Calculated properties

We ran r²SCAN on TbScGe in I4/mmm and found that its CIELAB lightness L* is 76, its CIE 1976 a* coordinate is 0.00, its CIE 1976 b* coordinate is 6 and its CIELAB chroma C* is 6.